With GGA-PBEsol, we obtain for Ag₅Zr (C2/m) a Debye temperature from elastic constants of 252.6 K. With EAM (force field), we obtain for Pt₁₂W₂Mo (I4/m) a Debye temperature from elastic constants of 194.3 K. Calculations on BiGaMg₂N₄ (Pmc2₁) with GGA-PBEsol yield a Debye temperature from elastic constants of 435.4 K. Calculations on Hf₅YN₆ (C2/m) with GGA-PBEsol yield a Debye temperature from elastic constants of 530.9 K. Calculations on Al₃GaInAs₅ (Cm) with PET-OMAD-S (machine-learned potential) yield a Debye temperature from elastic constants of 313.6 K. Calculations on Hg₂Rb₄O (C2/m) with GGA-PBEsol yield a Debye temperature from elastic constants of 95.13 K. With GGA-PBEsol, we obtain for Cu2In2Sb (C2/m) a Debye temperature from elastic constants of 168.8 K. Calculations on Rb2Ag2CdHgSe4 (C222) with r2SCAN meta-GGA yield a Debye temperature from elastic constants of 142.4 K. Calculations on Mo₃W₄Ta₄ (C2/m) with GGA-PBEsol yield a Debye temperature from elastic constants of 342.5 K. With SG4, we obtain for Nb₂CdO₆ (Amm2) a Debye temperature from elastic constants of 216.8 K. With r2SCAN meta-GGA, we obtain for PdIrGe₂ (Pmn2₁) a Debye temperature from elastic constants of 348.3 K. With GGA-PBEsol, we obtain for ZnCd₄Te₅ (I4̄) a Debye temperature from elastic constants of 171.3 K. With WC, we obtain for ZnHgMg₂S₄ (I4̄2m) a Debye temperature from elastic constants of 258.8 K. Calculations on Si₂GeSn (Ama2) with PET-OMAD-S (machine-learned potential) yield a Debye temperature from elastic constants of 311.4 K. With GGA-PBEsol, we obtain for Ag₂KRbCl₆ (P1̄) a Debye temperature from elastic constants of 145.7 K. Calculations on Zr₆C₂O (Pnnm) with GGA-PBEsol yield a Debye temperature from elastic constants of 417.2 K.